Simulation summary

AM05 run on MoCoNiCu (I-4m2), (100) surface, 5.4 Å film finished: computed bandgap energy = 0.00 eV